First-principles data

- W₂MoSe₆, sheet, with the lattice vectors of W₂MoS₆: SCAN ionization potential (IP) 5.19 eV
- trigonal MgCd₂O₃ (P3̄m1), -2% biaxial strain parallel to (0001): DFT-PBE lattice strain perpendicular to the (0001) planes 1.544 %
- rhombohedral LaBiFe₂O₆ (R32): DFT-PBEsol net magnetization 0.60 Bohr magnetons per atom
- monoclinic ordered GaP₀.₈₇₅Sb₀.₁₂₅ (Cm), +4.5% strain along the [010] axis, no transverse cell relaxation: GLLB-SC hole effective mass mh* harmonically averaged over directions 0.244 m₀
- Al2Hf2O7 (C2/m): DFT-PBEsol effective mass of electrons 0.50 m₀
- orthorhombic AgCu₃Ni₂Sn₂ (Pmm2), -0.75% uniaxial deformation along [100]: DFT (r2SCAN) length of lattice vector a 3.980 Å, lattice parameter b 4.014 Å, lattice parameter c 7.149 Å, ρ 9.498 g/cc, mean nearest-neighbour distance 2.635 Å, shortest Ag–neighbor distance in the first coordination shell 2.729 Å
- rhombohedral RbBiS₂ (R3̄m): DFT-PBE formation enthalpy -0.79 eV per atom
- rhombohedral Cr₂VWMn₄ (R3̄m), +2.25% biaxial strain parallel to (0001): DFT-PBEsol lattice strain perpendicular to the (0001) planes -2.131 %